DFT results

With DFT (r2SCAN), we obtain for dilute-limit Mo incorporation in Ta3W [Immm] an E_sol(Mo_Ta) of -0.27 eV, a solution energy of Mo on the Ta site at saturation of 0.17 eV, a volume change per Mo atom substituting for Ta of -2.8 Å3 and a Mo–vacancy binding energy for Mo on the Ta site of -0.18 eV.
With DFT (PBEsol), we obtain for a dilute Mo solute in θ-TaN [P-6m2] an E_sol(Mo_Ta) of -0.23 eV, a solution energy of Mo on the Ta site at saturation of -0.03 eV and a volume change per Mo atom substituting for Ta of -1.7 Å3.